DFT results

DD-PBE0 on HSE06 geometries gives the Ti-Ca pair (Ti(Al)–Ca(Al)) in AlN (charge +1, spin 1/2, about C1 symmetry) a net spin on all the Al atoms of 0.00 electrons, a net spin on all the Ca atoms of 0.05 electrons, a net spin on all the N atoms of 0.96 electrons and a net spin on all the Ti atoms of 0.00 electrons. r²SCAN on HSE06 geometries gives the vacancy-Hf pair (V(Al)–Hf(Al)) in θ-Al2O3 (charge 0, spin 1, on the Al site with 4 O at a mean 1.77 Å and the Al site with 4 O at a mean 1.77 Å, about Cs symmetry) (remark: the ground state is unsure) a net spin on all the Al atoms of -0.03 electrons, a net spin on all the Hf atoms of 0.00 electrons and a net spin on all the O atoms of 2.03 electrons.